Simulation summary

Task: estimate the DFT (PBEsol) result for YNi₂Ge (space group R-3m).
Answer: calculated energy band gap 0.00 eV